Computed values

B2GP-PLYP-D3(BJ)//ωB97X-D3(BJ) predicts that the gas-phase dissociative electron attachment e⁻ + InMe2(O2CH) → InMe2 + O2CH⁻ (remark: not checked against measurements) has a thermochemical threshold at 0 K of 1.21 eV.
optB88-vdW//rev-vdW-DF2 predicts that C2H4 adsorbed on Si-terminated tetragonal MoSi2(112) (remark: the same calculation in rev-vdW-DF2 missed its lab check on binding energies) has a harmonic Gibbs free energy of adsorption at 10 Pa and 200 °C of -0.02 eV, a harmonic Gibbs free energy of adsorption at 10 Pa and 300 °C of 0.24 eV and a harmonic Gibbs free energy of adsorption at 10 Pa and 400 °C of 0.50 eV.
ωB97M-V//ωB97X-D3(BJ) predicts that loss of Br⁺ from gas-phase RhClBr2⁺ leaving neutral RhClBr (remark: not checked against measurements; a ground state's spin is unsure; the ion may have a lower form) has a 0 K dissociation energy of 3.34 eV.
ωB97M-V//ωB97X-D3(BJ) gives the gas-phase dissociative electron attachment e⁻ + ZnMe(SMe) → Zn(SMe) + CH3⁻ (remark: not checked against measurements) a thermochemical threshold at 0 K of 3.08 eV.
ωB97M-V/SMD//B3LYP-D4 gives the Y2O3 model cluster YCl2(H2O)-OY(OH)2(H2O) at the first transition state of its yttrium–oxygen bond cleavage by H3PO4 in aqueous medium (3 further explicit waters, etchant at 1 mol/L, a path on which the metal first binds the new group; at this point: Y-O forms) a bond order (Wiberg) of the Y–O linkage to the departing fragment of 0.54, a net atomic charge of the yttrium centre from intrinsic atomic orbitals of 1.31 e, an IAO atomic charge on the departing O atom of -0.82 e and an Y-O Wiberg bond order (forming bond) of 0.08.
r²SCAN-D4//ωB97X-D3(BJ) predicts that gaseous Mo(EtCp)2 (name: bis(ethylcyclopentadienyl)molybdenum) (remark: not checked against measurements) has a vertical first electron affinity of 0.32 eV, an adiabatic electron affinity (EA_a) of 0.53 eV and a VDE (anion) of 0.66 eV.
B2GP-PLYP-D3(BJ)//ωB97X-D3(BJ) predicts that the gas-phase dissociative ionization e⁻ + V(SH) → V + SH⁺ + 2 e⁻ (remark: not checked against measurements; a ground state's spin is unsure) has a thermochemical threshold at 0 K of 13.27 eV.
optB88-vdW//rev-vdW-DF2 gives MoO2I2 adsorbed on Si-terminated Mo3Si(110) (remark: the same calculation in rev-vdW-DF2 missed its lab check) an adsorption energy E_ads (negative = bound) of -3.86 eV and an E_form using solid Mo and HI, H2O and H2 gases as references of -4.77 eV.
r²SCAN with HSE06 band edges predicts that a Bi atom occupying a C lattice site in 4H-carborundum (on the 2b site with 4 Si neighbours at a mean 1.88 Å) (remark: such peaks were too low in GaN; this method missed its lab check on levels) has a PL peak position for radiative electron capture by the +2 charge state of 2.53 eV.
PBEsol (partly with r²SCAN force constants) + T-matrix and Boltzmann transport predicts that a Li atom occupying a Si lattice site in beta-trisilicon tetranitride (charge -3, no free-carrier scattering, 1e20 defects/cm³) (remark: the same calculation in r2SCAN missed its lab check on dopants that give free carriers; the defect's scattering is probably a little low; this method makes the pure crystal's conductivity far too high) has a lattice thermal conductivity perpendicular to the c axis at 300 K of 65.1 W/(m K) and a κ_ph(300 K) along c of 121 W/(m K).
TASK on r²SCAN geometries predicts that Ti-doped InGaZnO4 (R3m, 11.1% of Zn sites substituted, 1.4×10²¹ cm⁻³) (crystal with Ga and Zn in separate layers, periodic array of neutral dopants, at the undoped r2SCAN lattice, no spin-orbit coupling) (remark: not checked against measurements) has a Fermi energy measured from the bottom of the conduction band for rigid filling of the undoped host bands with as many electrons of 1.249 eV and a rigid-band density of states at the Fermi level of the undoped host at the same electron concentration of 2.1e+21 per eV per cm³.
LAK on r²SCAN geometries predicts that an In atom (neighbours O at 2.10, 2.16, 2.22, 2.23, 2.24 and 2.27 Å; nearest metal Zn at 3.09 Å; 5.0 Å from the defect) at an O vacancy (charge +1; the missing O was bonded to 2 In, 1 Ga and 1 Zn; nearest metals Ga at 1.9 Å, Zn at 2.0 Å, In at 2.2 Å, In at 2.3 Å and In at 3.7 Å) in amorphous InGaZnO4 (cooled at 270 K/ps) (remark: not checked against measurements; a learned potential made the glass; it may ionize in a larger cell; the isotropic part lacks core polarization; this form is never the stable one in HSE06) has an isotropic part of the ¹¹⁵In hyperfine tensor of 209 MHz, a principal ¹¹⁵In hyperfine coupling constant of least magnitude of 205 MHz, a middle eigenvalue of the In-115 hyperfine matrix (ordered by magnitude) of 206 MHz and a ¹¹⁵In hyperfine coupling tensor principal component (largest in magnitude) of 216 MHz.